{"compound": "orthorhombic Sc-Al-Rh compound ScAlRh2", "space_group": "No. 71", "method": "optB88-vdW", "calculated band gap [eV]": 0.0}
{"compound": "monoclinic Y2O3", "space_group": "No. 12", "method": "DFT-HSE06", "calculated band gap [eV]": 5.6, "experimental value": "Y2O3 (Ia-3): band gap = 5.6 eV (approximate)"}